Computed values

1. AuLa3N in Cmcm: r²SCAN+rVV10 electrons per atom (filled shells, N 2p) 3.9, band centre from the Fermi level (filled shells, N 2p) -2.96 eV
2. C8H4N4S2 in P2_1/c: r²SCAN+rVV10 electrons per atom (filled shells, S 3p) 3.8, band centre from the valence band top (filled shells, S 3p) -3.93 eV
3. CuGaInO4 in R3m: r²SCAN+U electrons per atom (filled shells, Cu 3d) 9.2, band centre from the valence band top (filled shells, Cu 3d) -4.20 eV, electrons per atom (filled shells, In 5s) 0.6, band centre from the valence band top (filled shells, In 5s) -6.57 eV, electrons per atom (filled shells, In 5p) 0.7, band centre from the valence band top (filled shells, In 5p) -4.89 eV
4. Br6MoTl2 in I4/m: r²SCAN+U+rVV10 electrons per atom (filled shells, Tl 6s) 2.0, band centre from the valence band top (filled shells, Tl 6s) -3.47 eV, electrons per atom (filled shells, Tl 6p) 0.8, electrons per atom (filled shells, Mo 4d) 4.6, band centre from the valence band top (filled shells, Mo 4d) -3.16 eV, electrons per atom (filled shells, Br 4p) 5.3
5. Al3GaPt2Sc2 in Cm: r2SCAN electrons per atom (filled shells, Sc 3d) 1.8, band centre from the Fermi level (filled shells, Sc 3d) -2.07 eV, electrons per atom (filled shells, Pt 5d) 9.0, band centre from the Fermi level (filled shells, Pt 5d) -4.19 eV, electrons per atom (filled shells, Ga 4s) 1.1, band centre from the Fermi level (filled shells, Ga 4s) -6.95 eV
6. C3Hf2P3Zr4 in C2/c: r2SCAN electrons per atom (filled shells, Hf 5d) 2.9, electrons per atom (filled shells, Zr 4d) 2.9, electrons per atom (filled shells, C 2p) 3.4, band centre from the Fermi level (filled shells, C 2p) -3.10 eV, electrons per atom (filled shells, P 3p) 3.8, band centre from the Fermi level (filled shells, P 3p) -3.15 eV
7. Mg3Pd4Y in P4/mmm: r2SCAN electrons per atom (filled shells, Y 4d) 2.2, band centre from the Fermi level (filled shells, Y 4d) -2.83 eV, electrons per atom (filled shells, Pd 4d) 9.5, band centre from the Fermi level (filled shells, Pd 4d) -3.30 eV
8. La2Cu2O2TeSe in P4mm: r2SCAN electrons per atom (filled shells, Se 4p) 4.8, band centre from the valence band top (filled shells, Se 4p) -3.83 eV
9. C5H13NO in P2_12_12_1: r²SCAN+rVV10 electrons per atom (filled shells, C 2p) 3.0, band centre from the valence band top (filled shells, C 2p) -4.20 eV, electrons per atom (filled shells, H 1s) 0.7, band centre from the valence band top (filled shells, H 1s) -4.84 eV, electrons per atom (filled shells, O 2p) 4.8, band centre from the valence band top (filled shells, O 2p) -2.97 eV
10. Ga9Sr3Zn2 in Immm: r2SCAN electrons per atom (filled shells, Zn 3d) 10, band centre from the Fermi level (filled shells, Zn 3d) -7.70 eV, electrons per atom (filled shells, Ga 4s) 1.2, band centre from the Fermi level (filled shells, Ga 4s) -6.39 eV, electrons per atom (filled shells, Ga 4p) 2.4, band centre from the Fermi level (filled shells, Ga 4p) -3.10 eV
11. Cl6In3La in P2_1/c: r²SCAN+rVV10 electrons per atom (filled shells, La 5d) 1.5, electrons per atom (filled shells, La 4f) 0.2, band centre from the valence band top (filled shells, La 4f) -2.22 eV, electrons per atom (filled shells, In 5s) 1.9, band centre from the valence band top (filled shells, In 5s) -1.97 eV, electrons per atom (filled shells, In 5p) 0.8
12. B12Br12Cs2 in R-3: r²SCAN+rVV10 electrons per atom (filled shells, Cs 5p) 6.0, band centre from the valence band top (filled shells, Cs 5p) -7.11 eV, electrons per atom (filled shells, B 2p) 2.3, electrons per atom (filled shells, Br 4p) 5.2, band centre from the valence band top (filled shells, Br 4p) -1.76 eV
13. CuLa2N in Cmcm: r2SCAN electrons per atom (filled shells, N 2p) 3.9, band centre from the Fermi level (filled shells, N 2p) -2.97 eV
14. Co3CrGa2V2 in Pn-3m: r2SCAN electrons per atom (filled shells, Ga 4s) 1.2, band centre from the Fermi level (filled shells, Ga 4s) -7.77 eV, electrons per atom (filled shells, Ga 4p) 2.7, band centre from the Fermi level (filled shells, Ga 4p) -3.64 eV
15. CrFeO8P2 in R3: r²SCAN+U electrons per atom (filled shells, O 2p) 5.1, band centre from the valence band top (filled shells, O 2p) -3.62 eV
16. EuPb in P4/mmm: r2SCAN electrons per atom (filled shells, Pb 6p) 2.6, band centre from the Fermi level (filled shells, Pb 6p) -1.82 eV